{"compound": "vacuum-separated ZrO2 (100) slab containing 6 cation planes and constructed from the non-centrosymmetric orthorhombic structure (space group Pca2_1)", "system": "polar axis c, 1×2 cell, bare, 1 Sn for Zr per 51 Å² cell, dopants in the middle layers", "method": "r2SCAN on r2SCAN+rVV10 geometries", "remark": "not checked against measurements; the doped film is only metastable", "solution energy (taking up rutile SnO2 and giving off monoclinic ZrO2) [eV per Sn]": 0.265, "magnitude of the change on doping in the vacuum-level step [eV]": 0.20}